Computed values

Formula	Symmetry	Case	Method	Remark	Result
clean (10-10)-oriented AlN surface	-	Si atom (bonded to 3 Cl and Si; one of 2 alike) of intact adsorbed Si2Cl6, θ = 1.08 nm⁻²	r²SCAN ΔSCF on r²SCAN+rVV10 geometries	its lab check passed, but had no case like this; at best metastable, as a reacted form is lower; less sure, as electrons probably drifted into a level that the hole pulls down	core-level Si 2p3/2 binding energy (from the vacuum level of the adsorbate-free surface, calibrated to one measured line) 108.78 eV
orthorhombic iridium monosilicide	Pnma	Fe_i migration, lattice parameters b < a < c	RPBE on r²SCAN geometries	not checked against measurements	migration barrier (along [010]) 1.99 eV; migration barrier (within the (100) plane) 2.08 eV; migration barrier (in all three dimensions) 2.13 eV; solution energy at the highest saddle (against bulk Fe) 3.14 eV
the aqueous cleavage of the Sn-O bond of Sn(OH)-OSnOH (a cluster model of SnO) by water	-	3 further explicit waters, in pure water, hydrolysis	ωB97M-V/SMD//B3LYP-D4	this method missed its lab check; includes the metal's uptake of water; the metal may hold too few waters; forms with a further bridge, which can be much lower, were left out	Gibbs energy of the reactant complex relative to the separated reactants (25 °C) -76.0 kJ/mol; Gibbs energy of the product complex relative to the separated reactants (25 °C) -60.4 kJ/mol
rutile-type TiO2–HfO2 superlattice with (101) interfaces	-	alternating 1 and 3 cation planes, zero stress, space group Pc	r²SCAN+rVV10	not checked against measurements	mean bond length of Ti 1.950 Å; shortest bond of Ti 1.870 Å; effective coordination number of Ti 5.4; largest displacement of Ti from its ideal site 0.16 Å; mean bond length of Hf 2.079 Å; shortest bond of Hf 2.066 Å